Relaxed structures from a DFT study of B on Ga's site at the Ga core of the perfect 60° dislocation in GaAs (F-43m)

They can include metastable forms and reference structures, such as a clean host or a free molecule. Learned potentials proposed many of the starting structures, and made any amorphous part.

The defect in the dipole's cell (As288BGa287, charge -2), relaxed in r2SCAN:
576
Lattice="18.9511 -19.7375 -0.8986 22.6495 19.7375 0.508 0 0 16.0337" pbc="T T T"
As 24.827 -0.423 -0.238
As 23.02 -3.704 0.002
Ga 18.333 -2.885 -0.005
Ga 25.327 -2.862 0
Ga 23.184 -6.167 0.135
As 16.096 -3.764 0.085
As 20.636 -16.86 0.208
Ga 23.017 -16.029 0.206
As 23.188 -13.562 0.233
As 25.607 -10.276 0.226
Ga 20.928 -9.451 0.218
As 20.876 -6.991 0.158
As 27.96 -6.916 0.2
Ga 16.256 -6.209 0.222
As 30.349 -3.428 0.17
Ga 16.12 -16.033 0.264
As 16.277 -13.579 0.326
Ga 25.552 -12.767 0.251
Ga 18.579 -12.74 0.264
As 18.623 -10.284 0.264
Ga 27.953 -9.434 0.269
Ga 30.302 -5.977 0.279
Ga 14.04 -9.518 0.386
As 13.999 -7.087 0.389
Ga 11.644 -3.023 0.415
As 11.138 -0.649 0.386
As 11.75 -10.349 0.512
Ga 32.881 -2.732 0.497
Ga 9.475 -6.376 0.623
As 7.165 -7.063 0.728
As 9.471 -3.993 0.747
As 40.434 -0.435 0.663
As 33.531 -0.316 0.738
Ga 35.93 0.442 0.68
As 36.467 2.867 0.838
Ga 5.17 -2.863 0.88
Ga 1.198 0.441 1.048
B 32.097 3.97 1.049
Ga 34.392 6.968 0.964
As 5.707 -0.446 1.074
Ga 8.13 0.328 1.07
As 8.818 2.739 1.137
As 30.14 3.229 1.133
As 32.124 6.07 1.062
Ga 27.563 7.078 1.249
Ga 29.82 10.266 1.168
Ga 11.358 3.45 1.276
As 11.316 6.002 1.253
Ga 13.651 6.928 1.335
As 13.659 9.448 1.279
As 27.522 9.497 1.264
Ga 25.331 13.59 1.345
Ga 25.461 3.744 1.411
As 18.407 6.153 1.412
As 25.315 6.19 1.354
Ga 20.713 6.983 1.407
As 20.67 9.445 1.381
Ga 16.002 10.278 1.354
Ga 22.973 10.283 1.355
As 23.028 12.739 1.384
As 16.064 12.766 1.358
Ga 18.424 13.561 1.401
As 25.502 16.04 1.424
As 14.446 -0.545 1.55
As 16.259 2.834 1.47
As 23.224 2.862 1.505
Ga 18.561 3.686 1.496
As 18.628 16.023 1.462
Ga 20.997 16.866 1.472
As 21.366 -0.438 1.745
Ga 16.676 0.386 1.67
Ga 23.624 0.421 1.726
As 28.306 -0.302 1.753
As 19.521 -3.715 2.02
As 26.621 -3.63 2.045
Ga 21.798 -2.879 1.978
Ga 30.317 0.947 1.982
Ga 14.931 -2.931 2.071
Ga 28.973 -2.728 2.107
Ga 19.526 -16.024 2.223
Ga 22.039 -12.734 2.239
As 22.095 -10.267 2.224
Ga 24.427 -9.447 2.221
As 17.42 -7.013 2.225
As 24.397 -6.968 2.154
Ga 19.699 -6.17 2.154
Ga 26.726 -6.116 2.178
As 17.19 -16.882 2.258
As 19.708 -13.564 2.26
Ga 15.181 -12.727 2.343
As 29.12 -10.315 2.292
Ga 17.48 -9.459 2.272
As 31.479 -6.88 2.312
As 15.196 -10.295 2.374
Ga 12.868 -6.274 2.409
As 12.75 -3.861 2.397
Ga 10.635 -9.537 2.536
Ga 33.855 -6.109 2.459
As 34.024 -3.627 2.509
As 10.613 -7.137 2.596
Ga 36.456 -2.86 2.573
As 36.987 -0.432 2.675
Ga 39.357 0.419 2.676
Ga 32.584 0.78 2.743
Ga 6.077 -6.216 2.757
Ga 8.461 -3.099 2.793
As 33.06 3.197 2.754
Ga 35.398 3.801 2.817
As 6.16 -3.784 2.858
As 35.543 6.216 2.944
As 2.271 -0.415 3.047
As 9.046 -0.732 3.097
Ga 4.647 0.432 3.078
As 5.198 2.86 3.106
Ga 7.648 3.617 3.138
Ga 28.832 3.912 3.136
Ga 31.015 7.042 3.051
As 30.978 9.459 3.124
As 7.759 6.11 3.161
As 28.717 6.315 3.234
Ga 10.139 6.894 3.237
As 12.673 2.705 3.316
Ga 12.489 10.329 3.264
Ga 26.394 10.307 3.283
As 26.426 12.742 3.333
Ga 13.148 0.236 3.434
As 26.651 2.927 3.393
Ga 14.992 3.637 3.433
As 14.88 6.123 3.363
As 21.885 6.161 3.415
Ga 17.207 6.969 3.404
Ga 24.164 7.009 3.362
As 17.18 9.447 3.367
As 24.113 9.458 3.351
Ga 19.509 10.267 3.386
As 19.572 12.732 3.403
Ga 21.9 13.567 3.4
Ga 24.432 16.89 3.445
As 19.775 2.859 3.524
Ga 22.051 3.704 3.494
As 22.099 16.024 3.466
As 17.901 -0.444 3.72
Ga 20.162 0.412 3.71
Ga 27.061 0.508 3.713
As 24.833 -0.422 3.767
As 23.021 -3.703 4.009
Ga 18.337 -2.878 4.003
Ga 25.329 -2.861 4.007
Ga 23.184 -6.167 4.142
As 16.101 -3.753 4.093
As 20.635 -16.861 4.218
Ga 23.016 -16.03 4.216
As 23.187 -13.563 4.242
As 25.607 -10.275 4.234
Ga 20.926 -9.452 4.226
As 20.876 -6.99 4.165
As 27.961 -6.913 4.207
Ga 16.267 -6.193 4.23
As 30.348 -3.419 4.178
Ga 16.076 -16.033 4.257
As 16.27 -13.581 4.332
Ga 25.552 -12.767 4.26
Ga 18.575 -12.742 4.271
As 18.62 -10.285 4.27
Ga 27.953 -9.432 4.277
Ga 30.303 -5.972 4.285
Ga 14.066 -9.482 4.395
As 14.012 -7.06 4.397
Ga 11.645 -3.025 4.422
As 11.138 -0.65 4.393
As 11.784 -10.293 4.52
Ga 32.875 -2.698 4.495
Ga 9.476 -6.379 4.628
As 7.169 -7.077 4.726
As 40.43 -0.434 4.674
As 33.517 -0.261 4.716
Ga 35.921 0.453 4.683
As 9.472 -3.996 4.753
As 36.4 2.883 4.814
Ga 5.17 -2.862 4.889
Ga 32.134 3.967 4.941
Ga 34.441 7.038 4.969
As 5.707 -0.446 5.084
Ga 8.13 0.329 5.079
Ga 1.195 0.441 5.058
As 8.817 2.74 5.146
As 32.129 6.355 5.069
As 29.903 3.11 5.154
Ga 29.827 10.246 5.157
Ga 11.358 3.451 5.285
As 11.316 6.003 5.262
Ga 13.651 6.928 5.344
Ga 27.564 7.076 5.256
As 13.659 9.449 5.288
As 27.525 9.494 5.269
Ga 25.481 3.744 5.399
As 18.408 6.154 5.422
As 25.317 6.189 5.36
Ga 20.714 6.984 5.416
As 20.671 9.446 5.39
Ga 16.002 10.28 5.364
Ga 22.975 10.283 5.364
As 23.028 12.74 5.394
As 16.064 12.769 5.368
Ga 18.424 13.563 5.411
Ga 25.331 13.59 5.354
As 25.503 16.041 5.433
As 16.259 2.836 5.479
As 23.237 2.865 5.504
Ga 18.562 3.688 5.505
As 18.625 16.026 5.472
Ga 20.995 16.867 5.481
As 14.448 -0.542 5.558
Ga 16.678 0.388 5.678
Ga 23.628 0.422 5.732
As 21.369 -0.437 5.752
As 28.276 -0.353 5.768
As 19.523 -3.714 6.028
Ga 21.8 -2.878 5.985
Ga 30.288 0.881 6.023
As 26.608 -3.652 6.054
Ga 14.933 -2.927 6.08
Ga 28.956 -2.759 6.119
Ga 19.508 -16.025 6.224
Ga 22.035 -12.737 6.246
As 22.09 -10.271 6.232
Ga 24.422 -9.453 6.228
As 17.422 -7.012 6.233
As 24.39 -6.977 6.162
Ga 19.701 -6.169 6.162
Ga 26.718 -6.131 6.187
As 17.164 -16.876 6.254
As 19.703 -13.566 6.268
As 29.12 -10.314 6.3
Ga 17.482 -9.459 6.281
As 31.478 -6.876 6.319
Ga 15.176 -12.73 6.352
As 15.198 -10.295 6.382
Ga 12.871 -6.265 6.419
As 12.751 -3.853 6.407
Ga 10.641 -9.525 6.548
Ga 33.851 -6.095 6.462
As 34.016 -3.607 6.511
As 10.616 -7.126 6.607
Ga 36.451 -2.85 6.581
As 36.973 -0.42 6.683
Ga 39.346 0.423 6.685
Ga 6.081 -6.223 6.758
Ga 8.463 -3.1 6.8
Ga 32.572 0.735 6.779
As 6.163 -3.789 6.863
Ga 35.443 3.785 6.87
As 33.152 3.097 6.954
As 35.536 6.209 6.952
As 9.048 -0.733 7.104
As 2.268 -0.415 7.058
Ga 4.646 0.43 7.088
As 5.194 2.858 7.117
Ga 7.646 3.616 7.148
Ga 30.996 7.11 7.1
Ga 28.775 3.904 7.178
As 7.758 6.109 7.169
As 28.717 6.313 7.243
Ga 10.139 6.894 7.245
As 30.968 9.511 7.156
As 12.676 2.707 7.325
Ga 12.489 10.332 7.272
Ga 26.398 10.306 7.29
As 26.428 12.74 7.339
Ga 13.148 0.238 7.442
As 26.608 2.915 7.421
Ga 14.994 3.639 7.442
As 14.881 6.124 7.371
As 21.887 6.16 7.423
Ga 17.208 6.971 7.413
Ga 24.166 7.006 7.37
As 17.181 9.449 7.377
As 24.117 9.456 7.358
Ga 19.51 10.268 7.396
As 19.572 12.734 7.413
Ga 21.9 13.568 7.409
As 19.78 2.859 7.529
Ga 22.058 3.703 7.497
As 22.097 16.026 7.476
Ga 24.431 16.891 7.454
As 17.902 -0.444 7.728
Ga 20.164 0.411 7.718
Ga 27.052 0.497 7.725
As 24.825 -0.429 7.778
As 23.017 -3.708 8.018
Ga 18.338 -2.878 8.011
Ga 25.324 -2.868 8.017
As 16.102 -3.752 8.101
As 20.616 -16.858 8.226
Ga 23.005 -16.031 8.223
As 23.183 -13.564 8.25
As 25.604 -10.278 8.243
Ga 20.926 -9.453 8.235
As 20.874 -6.992 8.174
As 27.958 -6.92 8.217
Ga 16.269 -6.193 8.238
Ga 23.183 -6.171 8.151
As 30.342 -3.431 8.191
Ga 16.103 -16.034 8.286
As 16.271 -13.579 8.343
Ga 25.55 -12.769 8.268
Ga 18.574 -12.741 8.281
As 18.622 -10.285 8.281
Ga 27.951 -9.436 8.286
Ga 30.3 -5.979 8.296
Ga 14.069 -9.481 8.402
As 14.013 -7.059 8.405
Ga 11.645 -3.019 8.433
As 11.138 -0.645 8.403
As 11.786 -10.291 8.529
Ga 32.872 -2.72 8.521
Ga 9.477 -6.373 8.639
As 7.165 -7.056 8.745
As 40.421 -0.428 8.683
Ga 35.911 0.449 8.702
As 9.473 -3.991 8.763
As 33.506 -0.296 8.755
Ga 5.174 -2.871 8.897
As 36.444 2.872 8.859
Ga 32.131 3.965 9.034
Ga 34.443 7.04 8.98
As 5.71 -0.453 9.091
Ga 8.132 0.326 9.087
Ga 1.188 0.442 9.067
As 32.131 6.355 9.08
As 8.819 2.738 9.153
As 29.9 3.106 9.17
Ga 29.817 10.275 9.185
Ga 11.359 3.451 9.292
As 11.316 6.003 9.27
Ga 27.564 7.076 9.264
As 13.659 9.451 9.295
As 27.524 9.496 9.28
Ga 25.457 3.741 9.425
As 18.41 6.153 9.429
As 25.317 6.187 9.37
Ga 13.652 6.93 9.352
Ga 20.716 6.982 9.424
As 20.674 9.444 9.398
Ga 16 10.288 9.37
Ga 22.978 10.281 9.372
As 23.031 12.738 9.401
As 16.06 12.78 9.375
Ga 18.421 13.569 9.419
Ga 25.334 13.589 9.361
As 25.505 16.039 9.44
As 16.265 2.837 9.488
As 23.221 2.86 9.521
Ga 18.57 3.687 9.514
As 18.62 16.033 9.481
Ga 20.991 16.872 9.489
As 14.448 -0.541 9.566
Ga 16.679 0.388 9.687
Ga 23.623 0.418 9.742
As 21.365 -0.44 9.761
As 28.276 -0.356 9.78
As 19.521 -3.716 10.037
Ga 21.798 -2.881 9.994
As 26.605 -3.655 10.063
Ga 14.934 -2.927 10.089
Ga 28.953 -2.763 10.131
Ga 30.28 0.886 10.062
Ga 19.507 -16.026 10.245
As 22.089 -10.272 10.242
Ga 24.421 -9.455 10.238
As 17.421 -7.014 10.242
As 24.388 -6.979 10.172
Ga 19.699 -6.171 10.171
Ga 26.716 -6.134 10.196
As 17.161 -16.877 10.291
As 19.701 -13.567 10.278
Ga 22.034 -12.739 10.256
As 29.12 -10.316 10.309
Ga 17.482 -9.46 10.291
As 31.478 -6.879 10.329
Ga 15.175 -12.731 10.363
As 15.198 -10.296 10.391
Ga 12.871 -6.266 10.428
As 12.752 -3.854 10.415
Ga 33.851 -6.098 10.48
As 34.014 -3.611 10.538
Ga 10.641 -9.525 10.558
As 10.616 -7.127 10.616
Ga 36.447 -2.85 10.595
As 36.964 -0.419 10.704
Ga 39.339 0.423 10.698
Ga 6.081 -6.225 10.783
Ga 8.462 -3.1 10.812
Ga 32.568 0.738 10.812
As 6.163 -3.791 10.879
Ga 35.44 3.783 10.891
As 33.149 3.098 11.046
As 35.535 6.208 10.964
As 9.047 -0.734 11.115
As 2.27 -0.415 11.061
Ga 4.647 0.43 11.091
As 5.196 2.858 11.119
Ga 30.995 7.109 11.108
Ga 7.646 3.616 11.153
Ga 28.773 3.906 11.188
As 7.758 6.109 11.177
As 30.968 9.51 11.168
As 12.675 2.705 11.333
As 28.716 6.314 11.252
Ga 10.139 6.893 11.253
Ga 12.489 10.33 11.281
Ga 26.397 10.308 11.301
As 26.427 12.742 11.35
As 26.608 2.914 11.435
Ga 14.994 3.638 11.449
As 14.881 6.123 11.379
As 21.888 6.159 11.434
Ga 17.207 6.97 11.419
Ga 24.166 7.004 11.381
As 17.181 9.449 11.38
As 24.118 9.454 11.369
Ga 19.509 10.267 11.401
As 19.573 12.733 11.417
Ga 21.901 13.568 11.414
Ga 13.148 0.236 11.451
As 19.784 2.859 11.545
Ga 22.063 3.702 11.52
As 22.099 16.025 11.479
Ga 24.432 16.89 11.46
As 17.902 -0.444 11.737
Ga 20.163 0.411 11.728
Ga 27.049 0.495 11.733
As 24.822 -0.431 11.788
As 23.015 -3.709 12.027
Ga 18.338 -2.879 12.02
Ga 25.323 -2.87 12.025
As 16.101 -3.754 12.11
As 20.636 -16.862 12.231
Ga 23.017 -16.031 12.229
Ga 20.924 -9.455 12.244
As 20.873 -6.994 12.184
As 27.958 -6.919 12.225
Ga 16.267 -6.194 12.247
Ga 23.181 -6.172 12.16
As 30.343 -3.43 12.2
Ga 16.07 -16.035 12.317
As 23.187 -13.564 12.257
Ga 25.552 -12.768 12.276
Ga 18.573 -12.744 12.291
As 18.618 -10.287 12.291
As 25.605 -10.278 12.251
Ga 27.952 -9.436 12.294
Ga 30.301 -5.979 12.305
As 16.267 -13.582 12.354
Ga 14.067 -9.483 12.411
As 14.012 -7.061 12.414
Ga 11.645 -3.024 12.442
As 11.138 -0.649 12.412
As 11.785 -10.294 12.538
Ga 32.869 -2.699 12.546
Ga 9.475 -6.379 12.65
As 40.431 -0.435 12.686
Ga 35.897 0.456 12.722
As 7.17 -7.08 12.764
As 9.472 -3.996 12.773
As 33.488 -0.258 12.811
Ga 5.17 -2.863 12.905
As 36.392 2.882 12.909
Ga 34.44 7.037 12.992
As 5.708 -0.446 13.098
Ga 8.131 0.328 13.095
Ga 1.196 0.44 13.072
Ga 32.125 3.97 13.131
As 32.127 6.358 13.092
As 8.818 2.739 13.161
As 29.893 3.108 13.182
Ga 29.829 10.242 13.214
Ga 11.358 3.451 13.3
As 11.316 6.003 13.278
Ga 27.561 7.082 13.269
As 13.658 9.449 13.304
As 27.524 9.498 13.29
As 18.408 6.153 13.437
As 25.319 6.186 13.382
Ga 13.651 6.928 13.36
Ga 20.714 6.983 13.432
As 20.671 9.445 13.405
Ga 16.002 10.279 13.377
Ga 22.974 10.282 13.38
As 23.028 12.739 13.409
As 16.065 12.767 13.382
Ga 18.424 13.563 13.425
Ga 25.331 13.59 13.37
As 25.503 16.04 13.448
As 16.259 2.834 13.495
As 23.246 2.865 13.542
Ga 18.562 3.686 13.522
Ga 25.493 3.741 13.457
As 18.626 16.025 13.485
Ga 20.996 16.867 13.495
As 14.446 -0.545 13.575
Ga 16.676 0.385 13.695
As 21.367 -0.438 13.771
As 28.271 -0.36 13.786
Ga 23.625 0.421 13.753
As 19.521 -3.716 14.046
Ga 21.798 -2.879 14.004
As 26.605 -3.655 14.072
Ga 14.931 -2.931 14.098
Ga 28.953 -2.765 14.136
Ga 30.269 0.887 14.075
Ga 19.528 -16.025 14.244
As 22.092 -10.271 14.25
Ga 24.423 -9.454 14.246
As 24.389 -6.978 14.18
Ga 19.699 -6.171 14.181
Ga 26.717 -6.132 14.204
As 17.193 -16.884 14.282
As 19.707 -13.566 14.285
Ga 22.038 -12.737 14.263
As 29.12 -10.315 14.318
Ga 17.478 -9.461 14.301
As 17.419 -7.015 14.251
As 31.479 -6.881 14.338
Ga 15.177 -12.733 14.372
As 15.193 -10.3 14.401
Ga 12.868 -6.273 14.438
As 12.75 -3.86 14.425
Ga 33.855 -6.111 14.482
As 34.028 -3.631 14.533
Ga 10.637 -9.534 14.568
As 10.613 -7.136 14.626
Ga 36.458 -2.859 14.599
As 36.986 -0.431 14.698
Ga 39.356 0.417 14.701
Ga 6.077 -6.217 14.783
Ga 8.461 -3.099 14.819
As 6.16 -3.785 14.883
Ga 32.537 0.802 14.887
Ga 35.364 3.792 14.951
As 35.535 6.209 14.975
As 9.047 -0.732 15.122
As 2.271 -0.415 15.071
Ga 4.648 0.432 15.101
As 5.198 2.86 15.13
Ga 7.648 3.617 15.163
Ga 28.837 3.923 15.231
As 7.759 6.109 15.186
Ga 31.016 7.041 15.158
As 30.981 9.457 15.201
As 12.674 2.705 15.341
As 33.027 3.202 15.265
As 28.711 6.325 15.256
Ga 10.139 6.893 15.262
Ga 12.489 10.329 15.289
Ga 26.394 10.307 15.31
As 14.88 6.123 15.387
As 21.885 6.159 15.441
Ga 17.207 6.969 15.428
Ga 24.164 7.008 15.388
As 17.18 9.446 15.391
As 24.113 9.457 15.376
Ga 19.509 10.266 15.41
As 19.573 12.731 15.427
As 26.426 12.742 15.358
Ga 21.9 13.567 15.424
Ga 13.148 0.236 15.459
As 19.775 2.857 15.549
As 26.665 2.926 15.474
Ga 14.992 3.637 15.458
Ga 22.051 3.701 15.521
As 22.099 16.024 15.489
Ga 24.432 16.89 15.469
As 17.899 -0.45 15.745
Ga 20.16 0.408 15.736
Ga 27.055 0.502 15.743
